* HCOO adsorbed on Mo(110) precovered with 10.7 F per nm², 1.12 nm² cell: RPBE//rev-vdW-DF2 (remark: the same calculation in rev-vdW-DF2 missed its lab check on clean surfaces; the layer rearranges into a higher form than its reference, and a lower one may exist; the layer has a lower arrangement that the search missed) formation energy (against H2O(g), CH4(g) and H2(g)) 1.30 eV, change in adsorption energy from the clean surface (positive if weaker) 0.32 eV
* single O2 molecule in an interstitial position in low-density (5.53 g/cm³) amorphous InGaZnO4, site: beside a void, form at q = 0: triplet O2, metal bonds: none on either O, E_C − E_F = 0 eV, reference: O2(g): HSE06 hybrid DFT (remark: a learned potential made the glass; not checked against measurements, and a related check on crystals missed; without dispersion; one site in one model) formation energy (charge 0) 0.63 eV, formation energy (charge -2) -0.48 eV
* CH3CH2CHC/Rh(111) adsorption system: rev-vdW-DF2 (remark: this method missed its lab check) formation energy (against CH4(g) and H2(g)) 2.49 eV
* Mo(NH2)(HI)I adsorbed on Mo/N-terminated β-Mo2N(001): r²SCAN+rVV10//rev-vdW-DF2 (remark: the same calculation in rev-vdW-DF2 missed its lab check; some starts fell apart, so it may be short-lived) formation energy (against Mo(s), HI(g), NH3(g) and H2(g)) -3.32 eV
* Ru(CO) adsorbed on Ru(0001): optB88-vdW//rev-vdW-DF2 (remark: the same calculation in rev-vdW-DF2 missed its lab check) formation energy (against Ru(s), CH4(g), H2O(g) and H2(g)) 2.13 eV
* hydrogen interstitial near the heterointerface of an amorphous Al2O3 film on amorphous InGaZnO4, site in a-InGaZnO4 at 0.4 Å from interface no. 2, bound to 1 O in the +1 state and to 1 In in the -1 state, Fermi energy at the a-InGaZnO4 valence band edge, vs. H2 molecules: r2SCAN meta-GGA (remark: one site in one model; not checked against measurements) formation energy (charge +1) -2.44 eV
* interstitial O in amorphous In-Zn oxide (In:Zn = 5:1), at a site where it rests at charge 0 as a peroxide ion, with O bonded to In at 2.19 Å, In at 2.20 Å, In at 2.64 Å, and O bonded to In at 2.13 Å, In at 2.29 Å, Fermi level at the conduction band minimum, against ½O2: HSE06 hybrid DFT (remark: a learned potential made the glass; not checked against measurements, and a related check on crystals missed; a single hole may be bound too weakly; one site in one model) formation energy (charge -1) 0.82 eV
* fluorine incorporated in place of oxygen in an amorphous In-Ga-O network (In-to-Ga ratio of 2 to 1), at an O site with original bond lengths of 1.92 and 1.94 Å (Ga–O) and 2.06 Å (In–O), E_F at the CBM, relative to ½F2 and ½O2: HSE06 hybrid DFT (remark: a learned potential made the glass; not checked against measurements; one site in one model) formation energy (charge -1) 0.75 eV